Simulation summary

tetragonal LiCa2BiTi4O12 (P42mc, #105) | r2SCANh | enthalpy of formation: -3.06 eV atom⁻¹
hexagonal Ca6Ta7N14 (P63/m, #176) | r2SCAN meta-GGA | theoretical density: 8.51 g/cm^3 | energy above the convex hull of competing phases: 138 meV/atom | energy of cohesion: 6.31 eV atom⁻¹ | DOS at the Fermi level: 0.15 per eV per atom
BaYAlTiO6 (Cm), (001) surface | r2SCAN meta-GGA (remark: may be polar) | surface formation energy: 1.12 J m-2
Bi2Rh2O7 (Fd-3m) | r2SCAN meta-GGA (remark: the magnetic order is undecided) | magnetic moment per atom: 0.03 Bohr magnetons per atom